Simulation summary

rev-vdW-DF2 run on CH3CHOH* on F-precovered Rh(111), 9.9 F nm⁻², supercell area of 1.01 nm² (remark: includes a transfer of charge that depends on the cell, and is probably overstated) finished: longest C–H bond in the adsorbed species = 1.10 angstrom, C–C bond length in the adsorbate = 1.46 angstrom, C–O bond length in the adsorbate = 1.26 angstrom, O–H bond length in the adsorbate = 1.07 angstrom